Simulation summary

[harmonic transition-state theory on optB88-vdW//rev-vdW-DF2] dissociation of adsorbed Al(CH₃) into adsorbed Al and CH₃ on the Pt(111) surface (remark: the same calculation in rev-vdW-DF2 missed its lab check on barriers; a much lower path may exist): log10(k1/s⁻¹), forward step, T = 200 °C = -0.7, log10(k1/s⁻¹), forward step, T = 300 °C = 1.5, log10(k1/s⁻¹), forward step, T = 400 °C = 3.0, 300 °C reverse rate constant per site at unit coverages, log10(k/s⁻¹) = 7.1